Calculated properties

DFT-PBEsol gives cubic LiLaHfTiO₆ [F4̄3m] a theoretical band gap of 2.4 eV.

DFT (LDA) predicts that monoclinic ZrO₂ [P2₁/c] (remark: doubtful: it includes the strain energy of another functional's geometry) has an energy of formation of -3.8 eV/atom. Measurements on it find a formation enthalpy of -1100.6 kJ/mol, or -3.8023 eV/atom (baddeleyite).

WC gives tetragonal ordered Si₀.₅Ge₀.₅ [I4̄m2] a theoretical band gap of 0.0 eV. In the lab, Si0.5Ge0.5 (alloy, amorphous) shows an optical gap of 1.45 eV (film, hydrogenated a-Si,Ge:H, about 50 at.% Ge, glow discharge, Tauc plot).

DFT-r2SCAN gives wurtzite AlAs [P6₃mc] ((0001)-plane biaxial strain: -3%) a theoretical smallest direct gap of 2.604 eV. In experiments on unstrained AlAs (cubic, F-43m), the smallest direct gap is 2.95 eV.

DFT (LDA) predicts that hexagonal ordered In₀.₂₅Al₀.₇₅ [P6̄m2] (remark: without LO-TO splitting) has a top optical phonon of 295 cm-1.

HSE06@PBE gives monoclinic CsLiH₄SO₅ [Cm] ((001)-plane biaxial strain: +3%) a theoretical smallest direct gap of 5.940 eV.

PET-OMat-S (machine-learned potential) predicts that rhombohedral Ga₆BAs₃Sb₄ [R3m] has a shear modulus (Hill average) of 33.63 GPa, a Young's modulus (Hill average) of 83.40 GPa, an elastic constant C11 of 99.94 GPa, an elastic constant C12 of 29.84 GPa, an elastic constant C13 of 26.09 GPa and an elastic constant C33 of 118.0 GPa.

MACE-MPA-0 (machine-learned potential) gives tetragonal tungsten ruthenium nitride WRuN [I4̄m2] a volume of 12 Å³/atom.